Simulation summary

Bi on Si's site at the 30° Shockley partial in Si [Fd-3m] (Burgers vector 1/6⟨112⟩, line along ⟨110⟩, glide plane (111), core structure: glide set, with its core atoms paired along the line, one defect per 15.4 Å of line) was studied in HSE06 on r2SCAN geometries (remark: the same calculation in r2SCAN missed its lab check), where its segregation energy to the dislocation with E_F at VBM + 0.16 eV, sign chosen so that positive means attraction equals 0.32 eV and its segregation energy to the dislocation with E_F at VBM + 1.11 eV, sign chosen so that positive means attraction equals 0.48 eV.
C-site B at the C-core 90° partial (Shockley type, basal plane) in hexagonal silicon carbide [P63mc, no. 186] (4H polytype, Burgers vector 1/3⟨1-100⟩, line along ⟨11-20⟩, glide plane (0001), core structure: glide set, with the single-period reconstruction, one defect per 12.3 Å of line) was studied in r²SCAN (remark: this method missed its lab check in Si), where its segregation energy to the dislocation with E_F at VBM + 0.51 eV, sign chosen so that positive means attraction equals 1.70 eV and its segregation energy to the dislocation with E_F at VBM + 2.07 eV, sign chosen so that positive means attraction equals 1.11 eV.